Calculated properties

According to r²SCAN, β-SnSe [Cmcm] has a hole effective mass mh* harmonically averaged over directions of 0.097 m₀. As measured, SnSe (orthorhombic, distorted NaCl, Pnma) has a hole mass of 0.15 m_e. According to GLLB-SC, a 2D sheet of W2MoSe6 (in the unit cell of W2MoS6) has a hole effective mass mh* harmonically averaged over directions of 0.592 m₀. According to r²SCAN, YSc4GaN6 [Cmmm, orthorhombic] has a hole effective mass mh* harmonically averaged over directions of 0.367 m₀. According to RPBE, ZrWO5 [I4mm] (remark: doubtful) has a hole effective mass mh* harmonically averaged over directions of 1.640 m₀. According to DFT-LDA, GeSi2O6 [C2, monoclinic] has a hole effective mass mh* harmonically averaged over directions of 3.234 m₀. According to GGA-PBE, ScNbO4 [Cmmm, orthorhombic] has a hole effective mass mh* harmonically averaged over directions of 2.193 m₀. At the GGA-PBE level, La4Ti3O12 [R-3, rhombohedral] (remark: doubtful) shows a hole effective mass mh* harmonically averaged over directions of 1.344 m₀. At the GGA-PBE level, CuScF4 [R-3m, rhombohedral] (remark: doubtful) shows a hole effective mass mh* harmonically averaged over directions of 6.019 m₀. At the GGA-PBE level, CdZnNbVO7 [P1, triclinic] (-3% biaxial strain parallel to (001), zero out-of-plane strain) shows a hole effective mass mh* harmonically averaged over directions of 2.628 m₀ and an average in-plane normal stress (+ tensile, − compressive) of -6.464 GPa. According to LAK, H12CrAs4Cl2I [C2/m, monoclinic] (remark: doubtful) has a hole effective mass mh* harmonically averaged over directions of 1.231 m₀. At the DFT-LDA level, MgCdZn2O4 [P3m1, trigonal] (-1.5% biaxial strain parallel to (0001)) (remark: doubtful: the gap is so narrow that the bands may be inverted) shows a hole effective mass mh* harmonically averaged over directions of 0.358 m₀. According to GFN1-xTB (tight binding), GeSi5N8 [Pm, monoclinic] (-2.25% biaxial strain parallel to (100), zero out-of-plane strain) has a hole effective mass mh* harmonically averaged over directions of 1.795 m₀, an E_strained − E_unstrained of 16.74 meV/atom and an average in-plane normal stress (+ tensile, − compressive) of -10.81 GPa. At the r²SCAN level, InGaZnO4 [R3m, rhombohedral] (+1.5% biaxial strain parallel to (0001)) (remark: doubtful) shows a hole effective mass mh* harmonically averaged over directions of 1.227 m₀. At the rev-vdW-DF2 level, Mo2Se3Te [P3m1, trigonal] (+0.8% biaxial strain parallel to (0001)) shows a hole effective mass mh* harmonically averaged over directions of 1.153 m₀, an E_strained − E_unstrained of 1.624 meV/atom and an average in-plane normal stress (+ tensile, − compressive) of 1.557 GPa. According to GGA-PBE, antifluorite Li2Te has a hole effective mass mh* harmonically averaged over directions of 0.471 m₀. At the DFT-LDA level, Cd6ZnS7 [I-4m2] (-1% biaxial strain in the (110) plane) shows a hole effective mass mh* harmonically averaged over directions of 0.267 m₀, an E_strained − E_unstrained of 0.958 meV/atom and an average in-plane normal stress (+ tensile, − compressive) of -0.585 GPa. At the r²SCAN level, Mg2Cd3Te5 [R3m, rhombohedral] (uniaxial strain ∥ [0001]: +1%) shows a hole effective mass mh* harmonically averaged over directions of 0.320 m₀, an E_strained − E_unstrained of 0.464 meV/atom and an axial stress under uniaxial loading (tensile positive) of 0.498 GPa. At the GGA-PBE level, Ge2ZrTiO6 [P4mm] shows a hole effective mass mh* harmonically averaged over directions of 0.717 m₀. According to vdW-DF-cx, tetragonal LaOBiS2 has a hole effective mass mh* harmonically averaged over directions of 1.450 m₀. According to r²SCAN, CsCl-type CsBr (P = 1 GPa) (remark: doubtful) has a hole effective mass mh* harmonically averaged over directions of 1.115 m₀. At the GGA-PBE level, K2PtC2 [P-3m1, trigonal] (applied [11-20]–[1-100] shear of +5.4%) (remark: doubtful) shows a hole effective mass mh* harmonically averaged over directions of 0.489 m₀. At the r²SCAN level, tetragonal ZrOS [P4/nmm] (+0.75% biaxial strain in the (001) plane) shows a hole effective mass mh* harmonically averaged over directions of 0.488 m₀. According to GGA-PBE, GaAlBP3 [C2221, orthorhombic] (applied [010]–[001] shear of +1.5%) has a hole effective mass mh* harmonically averaged over directions of 0.318 m₀, an E_strained − E_unstrained of 0.998 meV/atom and a shearing stress of 1.232 GPa. At the RPBE level, AgGaSSe [Pc, monoclinic] (ordering with P1 symmetry, 50% of pairs unlike) shows a hole effective mass mh* harmonically averaged over directions of 0.290 m₀ and an energy relative to the ordered I212121 structure of 4.841 meV/atom. According to DFT-LDA, MgSn3O4 [Amm2, orthorhombic] (remark: doubtful) has a hole effective mass mh* harmonically averaged over directions of 0.996 m₀. At the GGA-PBE level, CdZnSSe [P3m1, trigonal] (+3% biaxial strain parallel to (11-20)) shows a hole effective mass mh* harmonically averaged over directions of 0.237 m₀, an E_strained − E_unstrained of 12.86 meV/atom and an average in-plane normal stress (+ tensile, − compressive) of 2.695 GPa. At the GGA-PBEsol level, CdAl4O7 [C2/c, monoclinic] (+2.4% [100] uniaxial strain, lateral dimensions fixed) (remark: doubtful) shows a hole effective mass mh* harmonically averaged over directions of 1.463 m₀. According to r²SCAN, CaZn3O4 [Amm2, orthorhombic] (-2% biaxial strain parallel to (010)) has a hole effective mass mh* harmonically averaged over directions of 0.844 m₀, an E_strained − E_unstrained of 6.734 meV/atom and an average in-plane normal stress (+ tensile, − compressive) of -3.907 GPa. At the GGA-PBEsol level, ScY2AlO6 [R3] shows a hole effective mass mh* harmonically averaged over directions of 1.711 m₀. According to GGA-PBEsol, InAlCO [P63mc, hexagonal] (remark: doubtful: the gap is so narrow that the bands may be inverted) has a hole effective mass mh* harmonically averaged over directions of 0.484 m₀. At the mBJ level, SnGeS4 [P-3m1, trigonal] (applied [11-20]–[0001] shear of +3.38%) shows a hole effective mass mh* harmonically averaged over directions of 1.039 m₀. At the rev-vdW-DF2 level, SnGe3Se3Te [Pm, monoclinic] (applied [100]–[010] shear of +1.8%) (remark: doubtful: the gap is so narrow that the bands may be inverted) shows a hole effective mass mh* harmonically averaged over directions of 0.251 m₀.